Calculated properties

transition-state theory on optB88-vdW//r2SCAN+rVV10 (no better than guessing on published processes) run on bare TiN(100) vs. amorphous SiO₂ (4.1 OH nm⁻²), initial uptake of tricarbonyl(cycloheptatriene)molybdenum after the inhibitor acetic acid (100 Pa; a layer with a one-molecule gap in each cell wherever it stays), precursor at 10 Pa (remark: r2SCAN+rVV10 missed its lab check on sticking probabilities; first steps on ideal surfaces, not a film's selectivity; one patch of a glass that a learned potential made; the limits are for a further step that takes 1 s or no time; the slab has a lower form; this approach missed its lab check on selectivity; uptake on SiO2 may be too high; uptake on TiN(100) is rough) finished: lower limit of log10 of the uptake rate on TiN(100) over that on SiO₂ at 150 °C = -7.7, log10 of the TiN(100)/SiO₂ uptake rate ratio, upper limit, at 150 °C = 6.9